DFT results

formula  space group  system  method  remark  result
reaction [Sc(SO4)(H2O)5]⁺ + SO4²⁻ = [Sc(SO4)2(H2O)4]⁻ + H2O in water  -  ligand, in any protonation state: sulfate  PBE0-D3(BJ)/SMD//B3LYP-D4 with no outer waters  the same calculation in ωB97M-V/SMD missed its lab check; the method's mean absolute error on like measurements is 10.0 log units  log10 of the binding constant at 25 °C 12.6
amorphous In-Ga oxide (In:Ga = 1:5)  -  Ga atom (bonded to 4 O; 3.50 Å from the defect) at an O vacancy holding one H (charge -1; as H on metal; the missing O was bonded to 1 In and 2 Ga; nearest metals Ga at 1.3 Å, Ga at 2.0 Å, In at 2.2 Å, Ga at 3.5 Å and Ga at 3.6 Å)  r2SCAN  not checked against measurements; a learned potential made the glass; metals trap two of the electrons, and in HSE06 such forms are almost never as stable as charge +1; without the cell's charged background, about 0.2 eV higher per unit of positive charge; with the core hole its sign may differ  initial-state Ga 1s binding-energy shift (relative to its element's mean in the defect-free film) -0.27 eV; initial-state Ga 1s binding-energy shift (relative to the same atom without the defect) -0.02 eV
adsorbed N2H4 on Rh(211) with preadsorbed Cl at 5.6 atoms/nm²  -  1.07 nm² cell  rev-vdW-DF2  -  shortest bond from adsorbate N to surface Rh 2.13 Å; longest N-H bond length within the adsorbate 1.04 Å; N-N bond length within the adsorbate 1.47 Å
WNi4  I4/m, #87  (110) top surface, current along [001], single crystal with fully diffuse surfaces  r2SCAN + a Boltzmann size-effect model  not checked against measurements; its bulk resistivity comes from a calculation that missed its lab check  square-wire resistivity at 295 K (5 nm wide) 33.4 μΩ cm; square-wire resistivity at 295 K (10 nm wide) 25.6 μΩ cm; square-wire resistivity at 295 K (20 nm wide) 21.7 μΩ cm